Simulation summary

MgIn$_{2}$HfO$_{6}$ in P$\bar{3}$m1, [11$\bar{2}$0] axis strained uniaxially by +2.25% by r²SCAN → energy relative to the unstrained cell 2.433 meV/atom, uniaxial stress, positive in tension 2.715 GPa
Sn2Pt2S4Te3Se, sheet, +4.5% uniaxial strain along a shortest lattice vector, other dimensions held by MACE-MPA-0 (machine-learned potential) → energy relative to the unstrained cell 15.13 meV/atom, uniaxial stress, positive in tension 2.524 N/m
Ge$_{3}$Si$_{3}$N$_{8}$ in Imm2, +2% biaxial (001) strain at constant perpendicular cell length by PBEsol → energy relative to the unstrained cell 12.81 meV/atom, mean in-plane stress, positive in tension 10.59 GPa
Ru$_{5}$Cu$_{2}$Al$_{7}$ in P4/mmm, ε$_{biax}$ = +2.4% in the (001) plane by PBEsol → energy relative to the unstrained cell 15.04 meV/atom, mean in-plane stress, positive in tension 7.615 GPa
Al$_{2}$PAs in R3m, ε$_{biax}$ = +1.5% in the (0001) plane by PET-OMat-S (machine-learned potential) → energy relative to the unstrained cell 5.058 meV/atom, mean in-plane stress, positive in tension 2.381 GPa
Sn$_{4}$S$_{5}$Se$_{3}$ in P3m1, ε$_{biax}$ = +2% in the (0001) plane by PET-OMat-S+D3(BJ) (machine-learned potential) → energy relative to the unstrained cell 7.610 meV/atom, mean in-plane stress, positive in tension 2.506 GPa
TiPBr in P-6m2, +0.75% biaxial strain in the (0001) plane by vdW-DF2 → energy relative to the unstrained cell 1.162 meV/atom, mean in-plane stress, positive in tension 0.937 GPa
YGaN$_{2}$ in P3m1, ε$_{biax}$ = +1.2% in the (0001) plane by HSE06 (remark: doubtful: it includes the strain energy of another functional's geometry) → energy relative to the unstrained cell 1.569 meV/atom
purple plague (AuAl$_{2}$), [001] axis strained uniaxially by +1.5% by EAM (force field) → energy relative to the unstrained cell -0.587 meV/atom, uniaxial stress, positive in tension -0.636 GPa
BaAg$_{2}$Ga in R$\bar{3}$m, ε$_{biax}$ = +1% in the (0001) plane by PET-MAD-S 1.6 (machine-learned potential) → energy relative to the unstrained cell 2.186 meV/atom, mean in-plane stress, positive in tension 1.322 GPa
TiO$_{2}$ in P3$_{2}$21, ε$_{biax}$ = -1.2% in the (11$\bar{2}$0) plane by Buckingham (force field) → energy relative to the unstrained cell 1.085 meV/atom, mean in-plane stress, positive in tension -0.662 GPa
MgBiSbSe$_{4}$ in C2/m, [100] axis strained uniaxially by +2% by PBE → energy relative to the unstrained cell 1.410 meV/atom, uniaxial stress, positive in tension 0.814 GPa